Calculated properties

compound  space group  case  theory  calculated band gap [eV]
CoPtSe4  P2/m, no. 10  ultrathin sheet, 3-layer stack  HSE06 hybrid DFT  0.00